{"compound": "In5 Se8", "space_group": "I4̄m2, No. 119", "system": "neutral In-on-Se antisite defect (3-fold site), 26-atom cell", "method": "r2SCAN+SOC", "density of states N(E) averaged over approximately E_F ± 0.4 eV [states/eV per atom]": 0.176}
{"compound": "La2PtSe", "space_group": "R-3m", "system": "Cl substituting for Se, 1 in 7", "method": "r2SCAN", "density of states N(E) averaged over approximately E_F ± 0.4 eV [states/eV per atom]": 0.700}
{"compound": "S2 Ta1 Te2 W1", "space_group": "P6̄m2, No. 187", "system": "Te-site Sb, 1 in 8", "method": "vdW-DF2", "density of states N(E) averaged over approximately E_F ± 0.4 eV [states/eV per atom]": 0.564}
{"compound": "Ti6NbBi", "space_group": "Amm2", "system": "neutral He interstitial, 32-atom cell", "method": "PBEsol", "density of states N(E) averaged over approximately E_F ± 0.4 eV [states/eV per atom]": 1.179}
{"compound": "NaTlSbCl6", "space_group": "P312", "system": "neutral O interstitial, 27-atom cell", "method": "r2SCAN-L", "density of states N(E) averaged over approximately E_F ± 0.4 eV [states/eV per atom]": 0.136}
{"compound": "C2 Ta1 Zr2", "space_group": "C2/c, No. 15", "system": "neutral Zr self-interstitial, 30-atom cell", "method": "r2SCAN+SOC", "density of states N(E) averaged over approximately E_F ± 0.4 eV [states/eV per atom]": 0.352}
{"compound": "As2 In5 Sb3", "space_group": "C2/m, No. 12", "system": "neutral In self-interstitial, 30-atom cell", "method": "HSE06", "density of states N(E) averaged over approximately E_F ± 0.4 eV [states/eV per atom]": 0.377}
{"compound": "TiTaSb", "space_group": "I4/mmm", "system": "neutral Ti vacancy, 30-atom cell", "method": "TM", "density of states N(E) averaged over approximately E_F ± 0.4 eV [states/eV per atom]": 0.664}
{"compound": "As1 Ni5 Zr1", "space_group": "P4/mmm, No. 123", "method": "PBEsol", "density of states N(E) averaged over approximately E_F ± 0.4 eV [states/eV per atom]": 0.430}
{"compound": "AlB2-type ScB₂", "space_group": "P6/mmm, No. 191", "system": "Sc-site W, 1 in 8", "method": "r2SCAN", "density of states N(E) averaged over approximately E_F ± 0.4 eV [states/eV per atom]": 0.208}
{"compound": "B2 Ga1 Rh5 Sc2", "space_group": "P4/mbm, No. 127", "system": "neutral B-on-Ga antisite defect, 40-atom cell", "method": "r2SCAN", "density of states N(E) averaged over approximately E_F ± 0.4 eV [states/eV per atom]": 0.295}
{"compound": "Mo4 Ta1 W3", "space_group": "Pmmm, No. 47", "method": "vdW-DF3-opt1", "density of states N(E) averaged over approximately E_F ± 0.4 eV [states/eV per atom]": 0.484}
{"compound": "CsCu4Se3", "space_group": "P4/mmm", "system": "neutral Cs vacancy, 32-atom cell", "method": "PBEsol", "density of states N(E) averaged over approximately E_F ± 0.4 eV [states/eV per atom]": 0.552}
{"compound": "Ag1 Mn1 S4 Zn2", "space_group": "I4̄2m, No. 121", "system": "Zn-site Ga, 1 in 8", "method": "vdW-DF-C09", "density of states N(E) averaged over approximately E_F ± 0.4 eV [states/eV per atom]": 0.277, "spin polarisation near the Fermi level [%]": 97.99, "net magnetic moment of the simulation cell (spin only) [μ_B]": 17, "highest spin magnetic moment among all atomic sites [μ_B]": 3.954}
{"compound": "Se6 Sn1 Ta1 Ti1", "space_group": "P3m1, No. 156", "system": "Se-site P (site 6 of 6), 1 in 24", "method": "HSE06+D3(BJ)", "density of states N(E) averaged over approximately E_F ± 0.4 eV [states/eV per atom]": 0.208}
{"compound": "Ag1 Au1 Zn4 Zr2", "space_group": "Amm2, No. 38", "method": "LDA", "density of states N(E) averaged over approximately E_F ± 0.4 eV [states/eV per atom]": 0.499}
{"compound": "La2 Rh4 Sb3 Zr1", "space_group": "P4̄m2, No. 115", "method": "r2SCAN+rVV10", "density of states N(E) averaged over approximately E_F ± 0.4 eV [states/eV per atom]": 0.692}
{"compound": "Ir9 Sc2 Zr1", "space_group": "P4/mmm, No. 123", "system": "neutral Ir monovacancy (site 3 of 4), 24-atom cell", "method": "HSEsol", "density of states N(E) averaged over approximately E_F ± 0.4 eV [states/eV per atom]": 0.654}
{"compound": "La1 Te4 Y3", "space_group": "Cmmm, No. 65", "system": "neutral Te monovacancy (next to 1 La and 5 Y), 48-atom cell", "method": "PBEsol", "density of states N(E) averaged over approximately E_F ± 0.4 eV [states/eV per atom]": 0.633}
{"compound": "Se4 Ti1 Zr1", "space_group": "P2/m, No. 10", "system": "Ti-site Al, 1 in 4", "method": "r2SCAN+D3(BJ)", "density of states N(E) averaged over approximately E_F ± 0.4 eV [states/eV per atom]": 0.209}
{"compound": "Al4 Fe3 Zn1", "space_group": "P4/mmm, No. 123", "system": "neutral Zn-on-Fe antisite defect (site 2 of 3), 32-atom cell", "method": "PBEsol", "density of states N(E) averaged over approximately E_F ± 0.4 eV [states/eV per atom]": 0.613, "spin polarisation near the Fermi level [%]": -3.58, "net magnetic moment of the simulation cell (spin only) [μ_B]": 0.968, "highest spin magnetic moment among all atomic sites [μ_B]": 0.727}
{"compound": "CaZnIn5", "space_group": "P4/mmm", "system": "Ga substituting for In (12-fold site), 1 in 20", "method": "r2SCAN+rVV10+SOC", "density of states N(E) averaged over approximately E_F ± 0.4 eV [states/eV per atom]": 0.398}
{"compound": "B1 Nb1 Pt1", "space_group": "Cmcm, No. 63", "method": "SG4", "density of states N(E) averaged over approximately E_F ± 0.4 eV [states/eV per atom]": 0.408}
{"compound": "Al4 Ba7 Ge9", "space_group": "Fmm2, No. 42", "system": "neutral Ge monovacancy (site 2 of 5), 40-atom cell", "method": "r2SCAN", "density of states N(E) averaged over approximately E_F ± 0.4 eV [states/eV per atom]": 0.344}